Calculated properties

1. DyAgSe2 (P2_12_12_1, No. 19): r²SCAN volume 24.8 Å³ per atom